Cu2HgTiTe4 (P-42m) by r²SCAN -> modulus of rigidity (G) 17 GPa, Young's modulus E 42 GPa
orthorhombic NdCrB4 (#65) by r²SCAN -> modulus of rigidity (G) 187 GPa, Young's modulus E 423 GPa
Ca2PtAg (Fm-3m) by r²SCAN+rVV10 -> modulus of rigidity (G) 25 GPa, Young's modulus E 66 GPa
cubic Eu2FeH6 (#225) by r²SCAN -> modulus of rigidity (G) 36 GPa, Young's modulus E 90 GPa